Calculated properties

Within HSE06, the Ba-Ir-Ni-Cu compound BaIrNiCu (space group R3m) is found to have a density of states N(E) averaged over approximately EF ± 0.4 eV of 0.294 states/eV per atom.

Within LDA, the (100) facet of AgS₂Sb (space group P2/c) (9.8 Å thick film) is found to have an electron affinity χ of 4.5 eV.